Computed values

According to PW91, rock-salt AgCl (Fm-3m) has a ΔE_f of -0.55 eV atom⁻¹. As measured, AgCl (Fm-3m) has a formation enthalpy of -127 kJ/mol (cubic, 298 K).

At the hybrid DFT (HSE06) level, Li3PSe2S2 (Fmm2) shows a theoretical electronic band gap of 3.41 eV.

According to DFT (PBEsol), a sheet of 1T-titanium(IV) selenide (No. 164) (5 layers) has a workfunction of 5.39 eV.

At the DFT (LDA) level, a neutral Si vacancy (site 7 of 9) in SnSi9 (Cm) (30-atom cell, Si-rich) (remark: doubtful: it includes the strain energy of another functional's geometry) shows a formation energy of 3.61 eV.

According to DFT (PBE), Se(As) in Ga3AsSb2 (No. 156) (1 in 4) has a density of electronic states g(E) within roughly 0.4 eV on either side of the Fermi level of 0.119 states/eV per atom.

At the DFT (PBEsol) level, the Y2ScAlO6 (11-20) surface (No. 187) (3.5 Å film) shows a theoretical electronic band gap of 3.60 eV.

At the r²SCAN+rVV10 level, In3Ga3Al2N8 (No. 8) shows a theoretical electronic band gap of 1.08 eV.

According to PET-OMat-S (machine-learned potential), NbV2B3 (No. 139) has a ΔE_f of -0.42 eV atom⁻¹.

According to DFT (LDA), AlGa3Te2Se2 (No. 8) (remark: doubtful: it includes the strain energy of another functional's geometry) has a ΔE_f of -0.44 eV atom⁻¹.

According to DFT (PBEsol), the Pb4Se3Te (100) surface (No. 12) (7.1 Å film) has an E_vac − E_VBM of 5.16 eV.

According to DFT (PBEsol), a (010) slab of AlNbO4 (aluminium niobate) (No. 30) (4.6 Å film) has an electron affinity (EA) of 4.84 eV.

According to DFT (PBE), CdZnSSe (No. 156) has a volume of 24.7 Å3/atom.

At the DFT (r2SCAN) level, a (001) film of YS (about 11 Å thick) shows a density of electronic states g(E) within roughly 0.2 eV on either side of the Fermi level of 0.494 states/eV per atom.

At the rev-vdW-DF2 level, WMoN2 (No. 194) shows a density of electronic states g(E) within roughly 0.4 eV on either side of the Fermi level of 0.400 states/eV per atom.

At the PET-MAD-S 1.6 (machine-learned potential) level, BaSrBi (No. 44) shows a ΔE_f of -0.97 eV atom⁻¹.

At the DFT (PBEsol) level, the (11-20) surface of Cd4HgS5 (R3m) (6.2 Å film) shows an electron affinity (EA) of 4.26 eV.